DFT results

bare Ir(111), Cl atom (in Cl3Mo; bonded to Mo) of the adsorbed product of the step MoCl4* → MoCl3* + Cl* (earlier: MoCl5 dissociates at its bond to Cl), coverage 0.98 per nm² by r²SCAN on r²SCAN+rVV10 geometries (remark: the product may have lower forms; a charge-transfer final state, so the main line may lie higher) => net Bader charge of the core-ionized chlorine atom, core-hole charge included 0.03 e, Bader electrons gained by the adsorbate upon core-hole creation (overestimates the charge transfer) 0.89
Ta$_2$O$_5$ (amorphous, 4.7 surface OH per nm²), Cl atom (in Cl3Ta; bonded to Ta; accepting an H bond from O; one of 3 alike) of the adsorbed product of the step O-H* + O-TaCl4* → (O)2TaCl3* + HCl (earlier: TaCl5 binds at O-H and loses Cl as HCl), 0.79 nm⁻² coverage by r²SCAN on r²SCAN+rVV10 geometries (remark: one small patch, and a learned potential made the glass; the surface is metastable, as it has a lower form; the product may have lower forms) => net Bader charge of the chlorine atom in the ground state -0.64 e, net Bader charge of the core-ionized chlorine atom, core-hole charge included 0.06 e, Bader electrons gained by the adsorbate upon core-hole creation (overestimates the charge transfer) 0.20, full span of initial-state Cl 2p3/2 XPS shifts within the set of like atoms (highest − lowest) 0.31 eV
(111)-oriented CoSi$_2$ with a bare surface ending in the atomic planes Si, Co, Si, Cl atom (bonded to Si of the surface) of reacted MoOCl4 (split into Cl2MoO (on Co and Si), Cl (on Si) and Cl (on Co and Si)), 0.91 nm⁻² coverage by r²SCAN on r²SCAN+rVV10 geometries (remark: other products may be lower) => net Bader charge of the chlorine atom in the ground state -0.75 e, net Bader charge of the core-ionized chlorine atom, core-hole charge included -0.05 e, Bader electrons gained by the adsorbate upon core-hole creation (overestimates the charge transfer) 0.48
4H-SiC in P63mc, Cl on C's site next to Ga on Si's site, 4H polytype, charge +2, on the C site with 4 Si at 1.89 Å and the Si site with 4 C at 1.89 to 1.90 Å, atom: Cl with 3 Si at 2.25 to 2.32 Å and 1 Ga at 2.37 Å, part of the defect by r2SCAN => net Bader charge on Cl in the ground state -0.89 e